Calculated properties

- amorphous HfO2 on amorphous In3GaZn2O8, Ga atom (bonded to 5 O at 1.88 to 1.96 Å; 3.5 Å into the amorphous In3GaZn2O8 from the interface) in a stack: PBEsol ΔSCF on HSE06 geometries (remark: atoms' shifts narrowly missed their lab check; one small model of the interface) core-level Ga 2p binding-energy shift (relative to the mean line inside the amorphous In3GaZn2O8) 0.18 eV, initial-state part of the Ga 2p shift (relative to the mean line inside the amorphous In3GaZn2O8) 0.15 eV, final-state (screening) part of the Ga 2p shift (relative to the mean line inside the amorphous In3GaZn2O8) 0.03 eV
- amorphous In-Ga-Zn-O (In:Ga:Zn = 3:1:2), In atom (bonded to 5 O; to 6 O without the defect; 2.52 Å from the defect) at an O vacancy (charge 0; the missing O was bonded to 2 In and 2 Zn; nearest metals Zn at 1.7 Å, In at 2.0 Å, Zn at 2.3 Å, In at 2.5 Å and In at 3.2 Å): DFT-r2SCAN (remark: not checked against measurements; a learned potential made the glass; it may ionize in a larger cell; with the core hole its sign may differ) initial-state In 1s binding-energy shift (relative to its element's mean in the defect-free film) -0.14 eV, initial-state In 1s binding-energy shift (relative to the same atom without the defect) 0.15 eV
- N_O defect in a-In-Ga-Zn-O with a cation ratio of In:Ga:Zn = 1:1:2, in place of an O atom that had two Ga neighbors at 1.86 and 1.88 Å and one Zn neighbor at 1.99 Å: DD-PBE0 (remark: a learned potential made the glass; not checked against measurements, and a related check on crystals missed; a single hole may be bound too weakly; one site in one model; includes a lasting rearrangement of the glass) effective correlation energy U 0.87 eV
- amorphous InGaZnO4 generated with a cooling rate of 3 K/ps, O atom (neighbours Ga at 1.88 Å (which has 4 O), Zn at 1.93 Å (4 O), Zn at 2.08 Å (4 O), Zn at 2.11 Å (4 O); 2.5 Å from the defect) at an O vacancy (charge +2; the missing O was bonded to 1 In, 1 Ga and 2 Zn; nearest metals Zn at 2.1 Å, In at 2.2 Å, Zn at 2.3 Å, Ga at 2.6 Å and Ga at 3.6 Å): LAK ΔSCF on r2SCAN geometries (remark: not checked against measurements; a learned potential made the glass; includes a lasting rearrangement of the glass; without the cell's charged background, about 0.2 eV higher per unit of positive charge) core-level O 1s binding-energy shift (relative to its element's mean in the defect-free film) 0.07 eV
- substitutional defect Ti_S in an unsupported 2H-WS2 sheet one monolayer thick: rev-vdW-DF2 most stable charge with Fermi level in mid gap 0.00 e
- clean (110) surface of InP following HBr adsorption to a coverage of 6.1 molecules/nm², 1.47 nm² supercell: r2SCAN+rVV10 (remark: a rebuilt layer, which a real surface needn't reach; from a provisional projection) mean ICOHP of the intact back bonds to P before the modification (surface In bonded to 1 Br of the added atoms) -4.78 eV, mean ICOHP of the intact back bonds to P after the modification (surface In bonded to 1 Br of the added atoms) -4.44 eV
- bare Pnma-NiSi(010) (shortest cell edge along b), F atom (bonded to C; one of 6 alike) of intact adsorbed hexafluorobutadiene, adsorbed at an areal density of 0.89/nm²: RPBE ΔSCF on r2SCAN+rVV10 geometries (remark: not checked against measurements; the thin slab distorts; the surface is metastable, as it has a lower form; at best metastable, as a reacted form is lower) core-level F 1s binding-energy shift (relative to F bonded to C in gaseous C4F6, 1.31 Å from its heavy neighbour, after adding the adsorbate-free surface's work function) -3.91 eV
- α-Al2O3 (space group R-3c), C on O's site next to interstitial H, charge 0, spin 1/2, about C1 symmetry, nucleus: Al with 5 O at 1.84 to 2.03 Å, 1 C at 1.97 Å and 1 H at 2.11 Å, 1.97 Å from the atom with the most spin: DD-PBE0 on HSE06 geometries (remark: the isotropic part lacks core polarization) isotropic ²⁷Al hyperfine coupling a 45.9 MHz, axial ²⁷Al hyperfine coupling b (A∥ = a + 2b) 7.45 MHz